Calculations on Ti<sub>3</sub>Au<sub>4</sub> (#139) with SCAN+rVV10 yield a net magnetization of 0.03 μ_B/atom. With N12, we obtain for a neutral P vacancy (site 2 of 4) in InGa6P4As3 (Cm) (42-atom cell) (remark: doubtful) a M<sub>tot</sub> per cell of 0.055 μB and a maximum spin magnetic moment on a single atom of 0.006 μB. Calculations on a neutral O vacancy defect in K<sub>3</sub>WO<sub>3</sub>F<sub>3</sub> (#146) (30-atom host supercell, chemical potentials taken from the elemental phases) with PBEsol yield an E<sub>form</sub> of 5.38 eV. With HSE06, we obtain for La3Ir2PtSn3 (P-62m) a calculated energy band gap of 0.00 eV. Calculations on Sc4Ru2PdGa (R-3m) with r2SCAN yield a density of states within about 0.4 eV of the Fermi energy of 0.467 states/eV per atom. With HSE06, we obtain for S at the O position (site 2 of 4) in Na<sub>4</sub>GeO<sub>4</sub> (#2) (1 out of 16) a calculated widest band gap in the vicinity of the Fermi level of 4.133 eV and a calculated energy of the lowest unoccupied state relative to the highest occupied state of 4.133 eV. With SG4, we obtain for Cu at the Pd position in BaPdAg<sub>2</sub>Ga<sub>4</sub> (#166) (1 out of 4) (remark: doubtful: it includes the strain energy of another functional's geometry) an energy of substitution of 1.15 eV. Calculations on a neutral Cu vacancy (site 2 of 3) in NiCu3 (C2/m) (32-atom cell) with r2SCAN yield an average outward displacement of the defect's nearest neighbors of -0.029 angstrom and a maximum change in position of a host atom of 0.051 angstrom. With PBEsol, we obtain for Ge at the Ga position in TiCoPdGa (#119) (1 out of 8) a density of states within about 0.4 eV of the Fermi energy of 0.673 states/eV per atom. Calculations on Mo3Ru5 (P-6m2) with BEEF-vdW yield a density of states within about 0.2 eV of the Fermi energy of 0.943 states/eV per atom. Calculations on Pb4STeSe2 (P21/m) with PET-OMAD-S (machine-learned potential) yield an enthalpy of formation of -0.48 eV atom⁻¹. Calculations on BaCo<sub>3</sub>NiO<sub>8</sub> (#166) with PBEsol+DMFT yield a maximum long-time d-shell magnetic moment in the paramagnetic phase of 0.417 μB and a largest instantaneous d-shell magnetic moment of 1.313 μB. Calculations on Cd at the La position in Ba<sub>2</sub>LaTaO<sub>6</sub> (#148) (1 out of 4) with r2SCAN (remark: doubtful) yield a M<sub>tot</sub> per cell of 1 μB. With HSE06+D3(BJ), we obtain for neutral Sb on the S site (site 1 of 2) in Sb<sub>6</sub>S<sub>2</sub>Se<sub>3</sub>Te<sub>4</sub> (#1) (30-atom host supercell, chemical potentials taken from the elemental phases) (remark: doubtful: it includes the strain energy of another functional's geometry) an E<sub>form</sub> of 1.23 eV. With HSE06, we obtain for the (010) surface of RaAg2SnS4 (I222) (7.2 Å film) a nearest-neighbor distance averaged over all atoms of 2.513 angstrom, an extent of the slab's atomic coordinates along the surface normal of 6.658 angstrom and a shortest nearest-neighbor distance of 2.392 angstrom. With HSE06, we obtain for ZnO a calculated widest band gap in the vicinity of the Fermi level of 2.522 eV and a calculated energy of the lowest unoccupied state relative to the highest occupied state of 2.522 eV. As measured, ZnO (P63mc) has a band gap of 3.2 eV (bulk). With r2SCAN+SOC, we obtain for Fe at the Pt position (site 3 of 3) in NbV<sub>4</sub>Pt<sub>5</sub> (#123) (x_Fe = 10%) a density of states within about 0.4 eV of the Fermi energy of 0.799 states/eV per atom. With SCAN, we obtain for MgRh<sub>2</sub>BiO<sub>6</sub> (#146) (remark: doubtful: the average over energy may be far from the value at the Fermi level itself, and can even change the other way) a density of states within about 0.4 eV of the Fermi energy of 0.270 states/eV per atom. With HSE06, we obtain for Re at the Cu position in TiCu<sub>2</sub>Al (#225) (x_Re = 25%) a density of states within about 0.4 eV of the Fermi energy of 0.389 states/eV per atom. Calculations on Ni at the Ru position in Ti<sub>3</sub>Ru (#63) (1 out of 8) with HSE06 yield an energy of substitution of 1.26 eV. With MACE-MPA-0 (machine-learned potential), we obtain for YScSb (P4/nmm) an arithmetic mean of the Voigt and Reuss shear moduli of 42.42 GPa, an E<sub>Hill</sub> of 106.1 GPa, an elastic stiffness coefficient c<sub>11</sub> of 108.5 GPa, an elastic stiffness coefficient c<sub>12</sub> of 60.88 GPa, an elastic stiffness coefficient c<sub>13</sub> of 39.02 GPa and an elastic stiffness coefficient c<sub>33</sub> of 142.1 GPa. Calculations on CuO (#225) with PBEsol+DMFT yield a maximum long-time d-shell magnetic moment in the paramagnetic phase of 0.921 μB and a largest instantaneous d-shell magnetic moment of 0.962 μB. Calculations on Ag<sub>2</sub>HgGeSe<sub>4</sub>(100) (#121) (5.9 Å thick) with PBEsol yield an electron affinity of 4.52 eV. Calculations on Zn<sub>4</sub>SSe<sub>2</sub>Te(11-20) (#160) (8.0 Å thick) with HSE06 yield an electron affinity of 3.35 eV. With r2SCAN, we obtain for Br substituting for Te in KMgTlSiTe4 (I222) (1 in 16) an energy of substitution of -0.22 eV. Calculations on Ga at the Cu position in tetra-auricupride (AuCu) (1 out of 16) with PET-OMAD-S (machine-learned potential) (remark: doubtful: it relaxed to a cell whose proportions differ from the given one's by over 8%) yield an energy of substitution of -0.30 eV. Calculations on Co<sub>2</sub>Ni<sub>3</sub>(10-11) (#166) (8.4 Å thick) with PBEsol yield a surface energy σ of 2.85 J/m². With PBEsol+SOC, we obtain for FeRhPdZn(110) (#216) (4.2 Å thick) a net magnetization of 1.02 μ_B/atom. Calculations on Li<sub>2</sub>BaAs<sub>2</sub>(100) (#139) (6.7 Å thick) with HSE03 yield a calculated direct gap E<sub>g</sub>,dir of 0.608 eV. With r2SCAN, we obtain for TiSiC<sub>2</sub>(110) (#26) (11.4 Å thick) a calculated direct gap E<sub>g</sub>,dir of 1.023 eV. With HSE06, we obtain for Ga<sub>3</sub>Al<sub>2</sub>P<sub>3</sub>Sb<sub>2</sub> (#44) a calculated direct gap E<sub>g</sub>,dir of 0.980 eV. Calculations on Ta<sub>3</sub>W<sub>2</sub>Mo(100) (#10) (11.2 Å thick) with r2SCAN+SOC (remark: doubtful: it includes the strain energy of another functional's geometry) yield a surface energy σ of 3.48 J/m².